Calculated properties

Within MACE-MPA-0 (machine-learned potential), orthorhombic ordered Hg$_{0.25}$Mg$_{0.75}$Se$_{0.25}$Te$_{0.75}$ (space group Amm2) is found to have an elastic Debye temperature of 178.0 K. monoclinic ordered Bi$_{2}$S$_{0.5}$Se$_{0.5}$Te$_{2}$ (space group Cm) was studied in r2SCAN+D3(BJ), where its formation energy equals -0.31 eV per atom. Within PBEsol, cubic hafnium niobium phosphide HfNb$_{3}$P$_{4}$ (space group Pm$\bar{3}$m) (remark: without LO-TO splitting) is found to have a highest zone-center phonon frequency of 373 cm⁻¹. Sr5Bi2O2 (space group P4/mmm) was studied in MACE-MPA-0 (machine-learned potential), where its bulk modulus equals 43 GPa. Within AM05, trigonal BaAl$_{2}$Si$_{2}$O$_{8}$ (barium aluminosilicate) (space group P$\bar{3}$) is found to have a computed smallest direct gap of 5.204 eV. Within r2SCAN, monoclinic rubidium gold silver sulfide Rb$_{2}$AuAgS$_{2}$ (space group C2/m) is found to have a density of 4.435 g/cm³, a mean distance to the nearest neighbour of 2.664 Å, a lattice constant a of 14.98 Å, a lattice constant b of 4.896 Å, a lattice constant c of 5.511 Å and a β of the conventional cell of 90.01 °. Within r2SCAN, tetragonal ThHfSi$_{2}$O$_{8}$ (space group I$\bar{4}$m2) is found to have a mean electron effective mass of 1.85 electron masses. tetragonal Ta-In compound Ta$_{3}$In (space group P4/mmm) was studied in r2SCAN+SOC, where its volume equals 18.7 Å³ per atom. Within SevenNet-0 (machine-learned potential), rhombohedral magnesium cadmium zinc sulfide MgCdZnS$_{3}$ (space group R3m) is found to have a lowest optical phonon at the zone centre (negative if imaginary) of 49.10 cm⁻¹. Within HSE06, trigonal Cd$_{4}$Zn$_{2}$SeTe$_{5}$ (space group P3m1) (-3% biaxial strain in the (0001) plane) is found to have a strain normal to the (0001) plane of 2.180 %. tetragonal strontium manganese arsenide SrMnAs (space group P4/nmm) was studied in r2SCAN+D3(BJ) (remark: not the ground state; doubtful: it relaxed to a cell whose proportions differ from the given one's by over 8%), where its lowest optical phonon at the zone centre (negative if imaginary) equals 80.07 cm⁻¹. MgZn2O3 (space group I4/mmm) (at 6 GPa) was studied in r2SCAN, where its change in volume equals -2.987 %. Within r2SCAN, Sn2Ge3C (space group Imm2) is found to have a formation energy of 0.43 eV per atom. orthorhombic W-Ga compound WGa (space group Cmcm) was studied in mBEEF, where its volume equals 14.9 Å³ per atom. orthorhombic yttrium scandium gallium nitride YSc$_{2}$GaN$_{4}$ (space group Cmmm) (-2.4% biaxial strain in the (001) plane) was studied in PET-OMat-S (machine-learned potential) (remark: without LO-TO splitting), where its highest zone-center phonon frequency equals 621 cm⁻¹. orthorhombic B$_{3}$N$_{2}$P (space group C222) (at 6 GPa) was studied in HSE06, where its computed smallest direct gap equals 2.376 eV. trigonal Hf$_{2}$N (dihafnium nitride) (space group P$\bar{3}$m1) was studied in TM, where its density of states within about 0.2 eV of the Fermi level equals 0.775 states/eV per atom and its mean Fermi velocity equals 3.122 10⁵ m/s. tetragonal ordered Al$_{0.5}$In$_{0.5}$N (space group P$\bar{4}$m2) (+2% uniaxial strain along [100]) was studied in PET-OMat-S (machine-learned potential), where its energy relative to the unstrained cell equals 3.512 meV/atom and its uniaxial stress, positive in tension equals 4.291 GPa. Within optB88-vdW, trigonal cesium strontium indium bromide CsSrInBr$_{6}$ (space group P312) (remark: doubtful: it relaxed to a cell whose proportions differ from the given one's by over 8%) is found to have a computed band gap of 2.45 eV. Within SevenNet-l3i5 (machine-learned potential), tetragonal ordered Mg$_{0.5}$Cd$_{0.5}$SnAs$_{2}$ (space group I$\bar{4}$) is found to have a bulk modulus of 47 GPa. orthorhombic hafnium molybdenum niobium nitride HfMo$_{2}$NbN$_{4}$ (space group Pmm2) was studied in PBEsol (remark: doubtful: the average over energy may be far from the value at the Fermi level itself, and can even change the other way), where its density of states within about 0.2 eV of the Fermi level equals 0.310 states/eV per atom. tetragonal indium tungsten telluride In$_{3}$WTe$_{2}$ (space group I4/mmm) was studied in PBEsol, where its formation energy equals 0.48 eV per atom. Within optB88-vdW, monoclinic La$_{6}$As$_{2}$SbBi$_{3}$ (space group C2/m) is found to have a computed band gap of 0.00 eV. Within MACE-MPA-0+D3(BJ) (machine-learned potential), cubic lithium scandium nickel germanide LiScNiGe (space group F$\bar{4}$3m) is found to have a longitudinal speed of sound in a polycrystal of 6.373 km/s, a transverse speed of sound in a polycrystal of 3.850 km/s and an elastic Debye temperature of 535.6 K. Within r2SCAN, ilmenite-type zinc metagermanate (+1.2% biaxial strain in the (0001) plane) is found to have a strain normal to the (0001) plane of -0.859 %. Within r2SCAN-L, Rb2ZrCl6 (space group P-3m1) is found to have a formation energy of -2.19 eV per atom. monoclinic PbSiC (space group Cm) was studied in r2SCAN (remark: without LO-TO splitting), where its highest zone-center phonon frequency equals 1685 cm⁻¹. rhombohedral Al-Ni-In compound Al$_{2}$Ni$_{3}$In (space group R$\bar{3}$m) was studied in PET-OMat-S (machine-learned potential), where its formation energy equals -0.10 eV per atom. tetragonal beryllium mercury tin arsenide BeHgSn$_{2}$As$_{4}$ (space group I$\bar{4}$2m) was studied in HSE06, where its formation energy equals -0.16 eV per atom. cubic Zr-Pt-Ni compound ZrPtNi$_{4}$ (space group F$\bar{4}$3m) (at 2.5 GPa) was studied in HSE03, where its volume equals 12.5 Å³ per atom. tetragonal SnHgPb2Te4 (space group P4mm, no. 99) was studied in HSE06, where its formation energy equals -0.29 eV per atom. In8P7As (space group P3m1) was studied in PBEsol, where its bulk modulus equals 65 GPa.